BaLaPd₄ (F4̄3m) by r2SCAN -> free-carrier plasma energy without interband screening 3.56 eV, lowest volume plasmon energy E_p 8.73 eV, absorptance averaged over the solar spectrum in the opaque limit 47 %, VLT (10 nm film) 22 %, average imaginary part of the interband relative permittivity (800–2500 nm) 25
Tl₃La₂CeTe₆ (C2/m) by r2SCAN+rVV10 -> cerium 5d occupation number per atom 1.8, cerium 4f occupation number per atom 1.2, centroid of the occupied Ce 4f PDOS (E_VBM = 0) -0.12 eV, tellurium 5s occupation number per atom 1.7, centroid of the occupied Te 5s PDOS (E_VBM = 0) -10.60 eV, tellurium 5p occupation number per atom 4.5
α-germanium monoselenide (Pnma) by r2SCAN+rVV10 shifted to the HSE06 gap -> refractive index at 589 nm for light polarized along a 4.71, n (E ∥ b, λ = 589 nm) 4.48, n_c(589 nm) 4.32; vs measured: refractive index = 4.25 (at 589 nm)
Ca₃PdP₂ (Pnma) by r2SCAN -> r2SCAN-calculated gap in the absence of spin-orbit effects 0.38 eV